{"compound": "Pt2Ag3", "space_group": "I4/mmm", "method": "r2SCAN", "remark": "without LO-TO splitting", "ω_max(Γ) [1/cm]": 175}
{"compound": "Cd3PbSe2Te2", "space_group": "Fmm2", "method": "PET-OMat-S (machine-learned potential)", "shear modulus (VRH average) [GPa]": 7.63, "polycrystalline Young's modulus (Hill) [GPa]": 21.23, "Poisson's ratio (Voigt–Reuss–Hill average)": 0.392, "polycrystalline longitudinal sound velocity [km s⁻¹]": 2.765, "transverse sound velocity v_t of the polycrystalline aggregate [km s⁻¹]": 1.167, "θ_D from elastic constants [K]": 119.6}
{"compound": "Zr2TiTaS8", "space_group": "P-3m1", "system": "on the lattice of Zr2TiVS8", "method": "rev-vdW-DF2", "N(E) within ~0.4 eV of E_F [states/eV per atom]": 0.308}
{"compound": "MoCr5AlGa", "space_group": "Pmm2", "method": "rSCAN", "N(E) within ~0.2 eV of E_F [states/eV per atom]": 0.661}
{"compound": "ordered LiMg0.5Cd0.5N", "space_group": "R3m", "system": "using the Li2MgZnN2 cell parameters", "method": "LDA", "theoretical minimum vertical band gap [eV]": 0.994}
{"compound": "Zr4N3", "space_group": "R3m", "system": "(0001) plane strained biaxially by +1.6%, remaining dimensions unchanged", "method": "MACE-MPA-0 (machine-learned potential)", "total energy per atom referenced to zero strain [meV atom⁻¹]": 9.321, "mean in-plane stress σ_∥ (positive = tensile) [GPa]": 6.439}
{"compound": "Ni2Cu4Al", "space_group": "R3m", "system": "(0001) plane strained biaxially by -1.6%", "method": "EAM (force field)", "total energy per atom referenced to zero strain [meV atom⁻¹]": 4.599, "mean in-plane stress σ_∥ (positive = tensile) [GPa]": -4.064}
{"compound": "In5GaP4Sb2", "space_group": "Cm", "system": "(001) plane strained biaxially by -1.6%", "method": "r2SCAN", "cell length a [Å]": 15.65, "b-axis lattice constant [Å]": 4.187, "c [Å]": 10.31, "theoretical density [g cm⁻³]": 5.166, "mean nearest-neighbor separation [Å]": 2.532, "smallest first-neighbour distance of gallium [Å]": 2.370}